According to r2SCAN+rVV10, an S vacancy with added 2 F near the interface of amorphous SiO2 on monolayer MoS2 (1L-MoS2 side of interface 1, defect-interface separation 1.5 Å) (remark: one site in one model; a nearby site is lower; a lower state of another sort isn't counted; the defect moves or rebonds away from this site; includes a wider rearrangement of the stack; the same calculation in HSE06 missed its lab check) has a thermodynamic charge transition level ε(0/-1) relative to the valence band maximum of monolayer MoS2 of 0.65 eV.